At the r2SCAN meta-GGA level, the Au_Zn defect in cubic ordered Mg0.125Zn0.875Se in F-43m (an ordered alloy, on the 4b site with 4 Se neighbours at a mean 2.47 Å) shows a distance from the Au atom to its nearest neighbour, Se (charge 0) of 2.58 Å, a displacement of the Au atom from the lattice site (charge 0) of 0.07 Å, a distance from the Au atom to its nearest neighbour, Se (charge -1) of 2.55 Å and a displacement of the Au atom from the lattice site (charge -1) of 0.10 Å. At the r2SCAN+rVV10 level, a monolayer of AlGaSe3 adopting the α-In2Se3 structure, layer sequence Se–Ga–Se–Al–Se from top to bottom (the polar form is the one with its fourfold metal below, in a form with sixfold metals and the middle anion centred (AbCaB), on the polar form's lattice) (remark: not checked against measurements) shows an energy relative to the polar form of 224.32 meV per 5-atom cell. According to optB88-vdW//rev-vdW-DF2, the reaction Si2H6* → SiH3SiH2* + H* on Mo(110) precovered with 2.3 acac per nm² (1.75 nm² cell, acac: acetylacetonate) (remark: the same calculation in rev-vdW-DF2 missed its lab check on clean surfaces' barriers; it may split as it lands; the layer has a lower arrangement that the search missed; further bonds break past the saddle) has an activation barrier from the adsorbed reactant of 0.03 eV. At the PBEsol at r2SCAN's lattice level, S on C's site next to interstitial H in C in Fd-3m (charge +1, C3v symmetry, local vibrational mode: the 2nd highest of 2, a bend or wag of H across its bond to S, 2-fold degenerate) shows a harmonic wavenumber of 1923 cm-1. According to r2SCAN meta-GGA, GaSb in F-43m (in compression along [111], other stresses relaxed) (remark: past the first instability in r2SCAN) has a shortest Ga-Sb distance (among the unstrained crystal's neighbours, at the highest stress) of 2.54 Å and a longest Ga-Sb distance (among the unstrained crystal's neighbours, at the highest stress) of 2.67 Å. According to r2SCAN on HSE06 geometries, B on Mg's site next to Ga on Mg's site in MgO in Fm-3m (charge +1, spin 1/2, about Cs symmetry, nucleus: O with 5 Mg at 1.97 to 2.05 Å, 2.76 Å from the atom with the most spin) (remark: this charge is never the stable one) has a quadrupole coupling eQVzz/h of ¹⁷O of 1.51 MHz and a net spin on the atom (in its Voronoi cell) of 0.040 electrons. At the r2SCAN meta-GGA level, gallium segregated at the Ru(0001)∥O-terminated α-quartz SiO2(0001) coincidence interface (substituting on the most open Ru site, one solute atom per 0.82 nm², matched at 13:4 surface cells, rotated by 13.9°, SiO2 strained by -0.9% and -0.9%) (remark: not checked against measurements; an idealized interface, with no sites tried inside the SiO2) shows a segregation energy from a substitutional site in bulk Ru (negative if bound) of -1.02 eV. According to rev-vdW-DF2, the reaction 2 Cu(s) + Cu(P(CH3)3)Cp(g) → Cu3P(s) + 9/2 C(s) + 7/2 CH4(g) (remark: this method missed its lab check, putting depositions too far uphill) has an electronic reaction energy of -3.54 eV, a reaction free energy with each gas at 1 bar (200 °C) of -5.03 eV, a reaction free energy with each gas at 1 bar (300 °C) of -5.30 eV and a reaction free energy with each gas at 1 bar (400 °C) of -5.57 eV. According to DFT (PBEsol), the band of the rock of CH3 bonded to N (the 2nd highest in wavenumber of 3 such; 3 modes per cell) at the reacting site after the step Mg-O-H* + Hf(NMe2)4 → Mg-O-Hf(NMe2)3* + HNMe2 (earlier: MgCp2 binds at O-H and loses Cp as CpH, then H2O replaces the grafted group's Cp with OH, releasing CpH) on OH-terminated α-cristobalite SiO2(101) with 4.9 single Si-OH groups per nm² (1.6 nm² cell) (remark: such values missed their lab check in r2SCAN+rVV10; the product may have lower forms) has a harmonic wavenumber (intensity-weighted mean) of 1107 cm-1. At the DD-PBE0 on HSE06 geometries level, the (Ti_Al–Hf_Al) defect complex in 2H-AlN (charge 0, spin 1, about C1 symmetry, nucleus: Ti with 4 N at 1.99 to 2.11 Å, part of the defect and with the most spin) (remark: not checked against measurements) shows a quadrupole coupling eQVzz/h of ⁴⁷Ti of -37.1 MHz. According to r2SCAN meta-GGA, a Zn atom (bonded to 3 O; to 4 O without the defect; 3.19 Å from the defect) at interstitial H (charge -1; as a hydroxyl; nearest metals Ga at 2.3 Å, In at 2.8 Å, In at 2.8 Å, In at 2.9 Å and Ga at 2.9 Å) in a-In–Ga–Zn–O with cation ratio In:Ga:Zn = 2:3:1 (remark: not checked against measurements; a learned potential made the glass; metals trap two of the electrons, and in HSE06 such forms are almost never as stable as charge +1; includes a lasting rearrangement of the glass; without the cell's charged background, about 0.2 eV higher per unit of positive charge; with the core hole its sign may differ) has an initial-state Zn 1s binding-energy shift (relative to its element's mean in the defect-free film) of 1.04 eV and an initial-state Zn 1s binding-energy shift (relative to the same atom without the defect) of 0.78 eV. According to binary-encounter-Bethe (BEB) theory on G0W0 levels//ωB97X-D3(BJ), gaseous BMe2Cl (name: chlorodimethylborane) (remark: not checked against measurements) has a total electron-impact ionization cross section at 100 eV of 11.2 Å², a total electron-impact ionization cross section at 200 eV of 8.70 Å², a total electron-impact ionization cross section at 500 eV of 5.01 Å² and a total electron-impact ionization cross section at 1000 eV of 3.01 Å². According to r2SCAN meta-GGA, an O atom (bonded to 1 In and 3 Zn; 3.55 Å from the defect) at an O vacancy (charge 0; the missing O was bonded to 3 In and 1 Zn; nearest metals Zn at 1.6 Å, In at 2.1 Å, In at 2.3 Å, In at 2.8 Å and In at 2.9 Å) in a-In–Ga–Zn–O with cation ratio In:Ga:Zn = 5:1:6 (remark: such values missed their lab check; a learned potential made the glass) has a quadrupole coupling C_Q of ¹⁷O of -1.73 MHz and a field-gradient asymmetry η of 0.74. According to rev-vdW-DF2, SiH3CH3 on Si-terminated tetragonal WSi2(112) with 4.0 N(CH3)2 nm⁻² preadsorbed (1.24 nm² cell) (remark: this method missed its lab check on clean surfaces) has an adsorption energy (negative if bound) of -0.29 eV and a change in adsorption energy from the clean surface (positive if weaker) of 0.02 eV. According to r2SCAN with semicore states, an O atom (bonded to 3 In and 1 Ga at 1.96 to 2.32 Å) in a-In–Ga–Zn–O with cation ratio In:Ga:Zn = 3:2:1 (defect-free, quenched sample 4) (remark: such values missed their lab check; a learned potential made the glass) has a quadrupole coupling C_Q of ¹⁷O of 2.24 MHz. According to PBEsol on r2SCAN geometries, the recoil ejection of GeCl from the surface of Si0.5Ge0.5(100) (2×1), H-capped on every dimer atom, with 6.5 nm⁻² of the H exchanged for Cl (kick along the outward normal to the group GeCl as a whole, which has 3 Ge-Si bonds to the surface and whose Ge lies 2.09 Å below the highest atom, 1.22 nm² cell at 0 K) (remark: not checked against measurements) has a frozen-atom removal energy (to take neutral GeCl far away with every atom frozen) of 5.38 eV.